Computed values

According to r2SCAN+rVV10, a free-standing (110) film of 8 cation layers cut from polar orthorhombic (Pca21) HfO2 (polar axis c, with 3 × (O added as a peroxide) on each face per 36 Å² cell) (remark: not checked against measurements) has a spacing between cation layers 7 and 8 (counted from the face with the higher vacuum level) of 1.567 Å.
At the r2SCAN+rVV10 level, a freestanding Hf0.5Zr0.5O2 membrane with (101) faces and 8 cation layers, derived from the polar oIII polymorph (Pca2_1) (polar axis along c, alternating Hf and Zr planes, 3 H2O adsorbed on each surface and 1 H⁺ transferred from the positive to the negative surface per 37 Å² cell) (remark: not checked against measurements) shows a spacing between cation layers 7 and 8 (counted from the polarization's positive face) of 1.747 Å.
At the r2SCAN+rVV10 level, a free-standing (101) film of 8 cation layers cut from polar orthorhombic (Pca21) ZrO2 (polar axis c, with 3 NH3 taken up on each face per 37 Å² cell) (remark: not checked against measurements; it may have no barrier to the lower form; only metastable) shows a spacing between cation layers 7 and 8 (counted from the polarization's positive face) of 1.746 Å.